a vacuum-separated ZrO$_2$ (111) slab containing 5 cation planes and constructed from the non-centrosymmetric orthorhombic structure (space group Pca2_1) (c as the polar axis, uptake of 3 H$_2$O per surface in a 46 Å² cell) was studied in LDA on r2SCAN+rVV10 geometries (remark: not checked against measurements), where its bulk energy of the parent phase with respect to monoclinic P21/c bulk equals 40.1 meV per cation.
Within r2SCAN+rVV10, a vacuum-separated HfO$_2$ (001) slab containing 6 cation planes and constructed from the non-centrosymmetric orthorhombic structure (space group Pca2_1) (26 Å² surface cell with NH occupying 1 of the O sites on each side, polar along [001], faces identified by polarization as cut) (remark: not checked against measurements) is found to have a bulk energy of the parent phase with respect to monoclinic P21/c bulk of 44.8 meV per cation.